PBEsol predicts that Ca3SiSe (space group Imma) has a mean atomic volume of 29.9 Å3/atom.